scandium orthotantalate in #109 | PET-OMAD-S (machine-learned potential) | C44: 90.46 GPa | Poisson's ratio νH in the Hill approximation: 0.315 | longitudinal acoustic velocity (polycrystalline average): 6.777 km/s | S-wave velocity of the polycrystalline material: 3.520 km/s | Debye temperature from elastic constants: 515.4 K
Pt3S4Te2 in #12 | HISS | calculated electronic band gap: 0.71 eV